DFT results

We ran r²SCAN, from the optical spectrum on B2 LiHg and found that its plasma energy of the free electrons is 8.39 eV.
We ran r²SCAN, from the optical spectrum on Pt2Al3Si (space group Pn-3m) and found that its plasma energy of the free electrons is 6.23 eV.
We ran HSE06 on orthorhombic VO (space group Pmmn) and found that its calculated band gap is 3.35 eV.
When Rb3SbCl6 (space group Fm-3m) is calculated with r²SCAN+rVV10, the net magnetic moment is 0.00 μB/atom.
When Yb2MgF6 (space group I4/mmm) (no spin) is calculated with r²SCAN, the calculated least direct gap is 0.16 eV.
When cubic Pd2TlIn (space group Fm-3m) is calculated with r²SCAN, the density is 12.07 g/cm³, the energy above competing phases is 98 meV/atom, the cohesive energy is 3.50 eV/atom and the states at Fermi level is 0.29 per eV per atom.
We ran PBE on Ra4AuHg2Tl (space group P4/mmm) and found that its net magnetic moment is 0.00 μB/atom.
We ran r²SCAN+rVV10 on MgGa2Br8 (space group I-4m2) and found that its calculated band gap is 3.12 eV.
We ran r²SCAN on hexagonal Zr4Te3S (space group P-6m2) and found that its density is 7.12 g/cm³, its cohesive energy is 5.26 eV/atom and its states at Fermi level is 0.139 per eV per atom.
When cubic LiI (space group Fm-3m) is calculated with r²SCAN+rVV10, the density is 4.19 g/cm³, the energy above competing phases is -938 meV/atom and the cohesive energy is 2.90 eV/atom. When LiI (Fm-3m) is measured, the density is 4.1 g/cm³ and the cohesive energy is 128 kcal/mol (six-coordinate structure).
We ran r²SCAN on cubic PaGa3 (space group Pm-3m) and found that its volume is 19.5 Å³/atom.
When ThSbTe (space group P4/nmm) is calculated with r²SCAN+D4, the volume is 29.9 Å³/atom.